Computed values

Task: estimate the DD-r2SCAN result for an O monovacancy paired with a C substitutional on Si (VO–CSi) in low quartz (SiO2) (net spin moment: 0 μB for charge 0, 1 μB for charge -1, metastable defect configuration for charge -1) (remark: from an extrapolated curve; such barriers missed their lab check, and real ones can be far lower).
Answer: E_b,n (classical, CC diagram, q = 0 before capture) 0.07 eV and electron capture barrier from Marcus theory (initial charge state 0) 0.05 eV

Q: What does r2SCAN meta-GGA give for a C substitutional on Si paired with a C substitutional on Si (CSi–CSi) in β-Si3N4 (P63/m) (net spin moment: 1 μB for charge +1, 0 μB for charge 0, metastable defect configuration for charge 0) (remark: the pair isn't bound at some charges; from an extrapolated curve; such barriers missed their lab check, and real ones can be far lower)?
A: The classical barrier for hole capture at charge state 0 (configuration-coordinate diagram) is 0.00 eV and the activation barrier for capture of a hole at charge 0, Marcus model is 0.01 eV.

Task: estimate the HSE06 hybrid DFT result for a N substitutional on O (NO) in A-La2O3 (net spin moment: 1 μB for charge +2, 0 μB for charge +1) (remark: one charge is never the lowest (negative U); the host also self-traps holes; such barriers missed their lab check, and real ones can be far lower).
Answer: classical barrier for hole capture at charge state +1 (configuration-coordinate diagram) 0.13 eV and activation barrier for capture of a hole at charge +1, Marcus model 0.13 eV

Q: What does DD-r2SCAN give for a Ru substitutional on Ti (RuTi) in rutile TiO2 (P42/mnm) (net spin moment: 3 μB for charge +1, 2 μB for charge 0, metastable defect configuration for charge +1) (remark: depends on the cell's size; the host also self-traps holes; such barriers missed their lab check, and real ones can be far lower)?
A: The classical barrier for hole capture at charge state 0 (configuration-coordinate diagram) is 0.25 eV and the activation barrier for capture of a hole at charge 0, Marcus model is 0.23 eV.

Q: What does DD-r2SCAN give for an O monovacancy paired with a Ga substitutional on Al (VO–GaAl) in α-Al2O3 (net spin moment: 0 μB for charge +2, 1 μB for charge +1, metastable defect configuration for charge +1) (remark: one charge is never the lowest (negative U); such barriers missed their lab check, and real ones can be far lower)?
A: The classical barrier for hole capture at charge state +1 (configuration-coordinate diagram) is 1.51 eV and the activation barrier for capture of a hole at charge +1, Marcus model is 1.36 eV.

Task: estimate the r2SCAN meta-GGA result for a Sr substitutional on Hf (SrHf) in ferroelectric orthorhombic HfO2 (net spin moment: 1 μB for charge +1, 0 μB for charge 0) (remark: the same atoms are lower as another defect; from an extrapolated curve; such barriers missed their lab check, and real ones can be far lower).
Answer: E_b,n (classical, CC diagram, q = +1 before capture) 2.04 eV, classical barrier for hole capture at charge state 0 (configuration-coordinate diagram) 0.18 eV and activation barrier for capture of a hole at charge 0, Marcus model 0.21 eV

Q: What does HISS give for a Ti substitutional on Si paired with a P substitutional on C (TiSi–PC) in 4H-SiC (on the quasi-cubic site of C and the quasi-cubic site of Si, net spin 0 μB at charge +1 and 1 μB at charge 0) (remark: from an extrapolated curve; such barriers missed their lab check, and real ones can be far lower)?
A: The E_b,n (classical, CC diagram, q = +1 before capture) is 0.34 eV.

Task: estimate the HISS result for a Sb substitutional on Hf (SbHf) in hafnium zirconium oxide (HfZrO4) (Pc) (net spin moment: 0 μB for charge +1, 1 μB for charge 0) (remark: one charge is never the lowest (negative U); from an extrapolated curve; such barriers missed their lab check, and real ones can be far lower).
Answer: E_b,n (classical, CC diagram, q = +1 before capture) 0.03 eV

Q: What does HSE06 hybrid DFT give for an In monovacancy paired with a Ga substitutional on In (VIn–GaIn) in cubic In2O3 (at In sites with 6 O neighbors (average 2.19 Å) and 6 O neighbors (average 2.19 Å), spin moment 1 μB in the 0 charge state and 0 μB in the -1 charge state) (remark: a lower electronic state was found; the host also self-traps holes; from an extrapolated curve; such barriers missed their lab check, and real ones can be far lower)?
A: The classical barrier for hole capture at charge state -1 (configuration-coordinate diagram) is 0.15 eV.

Q: What does HISS give for a C substitutional on O (CO) in monoclinic ZrO2 (P21/c) (oxygen site having 3 zirconium neighbours, mean distance 2.09 Å, excess of spin-up over spin-down worth 0 μB at charge +4 and 1 μB at charge +3) (remark: it has rearranged away from the named sites; the host also self-traps holes; such barriers missed their lab check, and real ones can be far lower)?
A: The classical barrier for hole capture at charge state +3 (configuration-coordinate diagram) is 0.57 eV and the activation barrier for capture of a hole at charge +3, Marcus model is 0.53 eV.

Task: estimate the r2SCAN meta-GGA result for Si on Al's site next to a vacancy of N in wurtzite AlN (P63mc) (net spin 1 μB at charge -1 and 0 μB at charge -2, in a metastable form at charge -2) (remark: one charge is never the lowest (negative U); a lower electronic state was found; such barriers missed their lab check, and real ones can be far lower).
Answer: E_b,n (classical, CC diagram, q = -1 before capture) 0.14 eV and electron capture barrier from Marcus theory (initial charge state -1) 0.14 eV

Q: What does HISS give for a Sb substitutional on Zn (SbZn) in zinc oxide (ZnO) (net spin moment: 0 μB for charge +3, 1 μB for charge +2, metastable defect configuration for charge +2) (remark: one charge is never the lowest (negative U); from an extrapolated curve; such barriers missed their lab check, and real ones can be far lower)?
A: The E_b,n (classical, CC diagram, q = +3 before capture) is 0.00 eV, the electron capture barrier from Marcus theory (initial charge state +3) is 0.00 eV and the activation barrier for capture of a hole at charge +2, Marcus model is 0.50 eV.

Q: What does HISS give for H in an interstitial position paired with a Mg substitutional on Ga (H_i–Mg_Ga) in gallium arsenide (GaAs) (net spin moment: 1 μB for charge -1, 0 μB for charge -2, metastable defect configuration for charge -1) (remark: one charge is never the lowest (negative U); the pair isn't bound at some charges; from an extrapolated curve; such barriers missed their lab check, and real ones can be far lower)?
A: The E_b,n (classical, CC diagram, q = -1 before capture) is 0.47 eV, the electron capture barrier from Marcus theory (initial charge state -1) is 0.86 eV, the classical barrier for hole capture at charge state -2 (configuration-coordinate diagram) is 0.14 eV and the activation barrier for capture of a hole at charge -2, Marcus model is 0.03 eV.

Task: estimate the r2SCAN meta-GGA result for Si on Hf's site in HfSiO4 (I41/amd) (net spin 0 μB at charge 0 and 1 μB at charge -1) (remark: from an extrapolated curve; such barriers missed their lab check, and real ones can be far lower).
Answer: E_b,n (classical, CC diagram, q = 0 before capture) 0.04 eV and electron capture barrier from Marcus theory (initial charge state 0) 0.02 eV